First-principles data

rhombohedral Li$_2$ScIO$_6$ (space group No. 146); r2SCAN shifted to the HSE06 gap; static index of refraction (electronic only) 1.89; electronic dielectric constant 3.56; real refractive index (589 nm) 1.92; zero-frequency electronic birefringence Δn(0) 0.007; birefringence value (Δn) at λ = 589 nm 0.010; Abbe value 40
C23H16 (space group P-1); r2SCAN+rVV10; energy above the convex hull 149 meV/atom; cohesion energy 5.49 eV/atom; ρ 1.34 g cm⁻³